Calculated properties

Q: What does r2SCAN give for Al18Mg3Mo2 (Fd-3m, no. 227)?
A: The Bader partial charge averaged over Mg sites is 1.49 e, the Bader partial charge averaged over Mo sites is -4.19 e and the Bader partial charge averaged over Al sites is 0.22 e.

Task: estimate the r2SCAN result for MnCuSb2 (Amm2).
Answer: Bader partial charge averaged over Mn sites 0.62 e, Bader partial charge averaged over Cu sites -0.14 e and Bader partial charge averaged over Sb sites -0.24 e

Q: What does r²SCAN+rVV10 give for As4Au2Sr (Fddd, no. 70)?
A: The Bader partial charge averaged over Sr sites is 1.53 e, the Bader partial charge averaged over Au sites is -0.43 e and the Bader partial charge averaged over As sites is -0.17 e.

Task: estimate the r²SCAN+rVV10 result for B2CaO6Zn2 (P-3, no. 147).
Answer: Bader partial charge averaged over Ca sites 1.64 e, Bader partial charge averaged over Zn sites 1.32 e, Bader partial charge averaged over B sites 2.39 e and Bader partial charge averaged over O sites -1.51 e